DFT results

1. trigonal Mo₂CrFrO₈ [P-3m1]: r²SCAN+U Curie–Weiss temperature -13 K
2. orthorhombic C₇H₉FO₃ [P2₁2₁2₁]: r²SCAN+rVV10 heat of formation -0.45 eV/atom
3. monoclinic VSc₂Tl₃Se₆ [C2/m]: r²SCAN+rVV10 saturation magnetization 0.080 T, spin polarization at EF 76 %
4. Te2SeO7 [Pmn21]: HSE06 calculated min. direct gap 4.71 eV, calculated electronic band gap Eg with SOC included 4.49 eV, calculated minimum direct band gap with spin-orbit coupling 4.62 eV
5. triclinic MnTl₃Br₆ [P-1]: r²SCAN+U+rVV10 heat of formation -0.94 eV/atom
6. tetragonal Sn₂GaMgSr [I-4m2]: r2SCAN density of states at the Fermi level with spin-orbit coupling 0.32 per eV per atom
7. monoclinic Pb₂SiS₄ [P2₁/c]: r²SCAN shifted to the HSE06 gap + spin-orbit coupling calculated energy difference ΔE (absorption onset minus band gap) 0.10 eV, photon energy at which the direct absorption coefficient reaches 10 μm⁻¹ 2.92 eV, 589 nm absorption coefficient due to k-conserving transitions 0.00 per μm, ideal solar cell efficiency for a 0.5 μm thick absorber with direct absorption only 10.3 %
8. hexagonal CuY₃SiSe₇ [P6₃]: r2SCAN average QTAIM atomic volume of Y 15.5 Å³, average QTAIM atomic volume of Cu 14.2 Å³, average QTAIM atomic volume of Si 7.8 Å³, average QTAIM atomic volume of Se 29.9 Å³
9. Sc2CuGe2 [C2/m]: r2SCAN net magnetic moment μ 0.08 μ_B/atom
10. trigonal ZrNpCaO₆ [P-31c]: r2SCAN net magnetic moment μ 0.11 μ_B/atom
11. monoclinic C₂H₈NBr [P2₁/m]: HSE06 calculated min. direct gap 6.27 eV, calculated electronic band gap Eg with SOC included 6.19 eV
12. tetragonal PuFr₂O₅ [P4/mmm]: r²SCAN+U maximum integrated spin magnetization within an atomic sphere 1.07 Bohr magnetons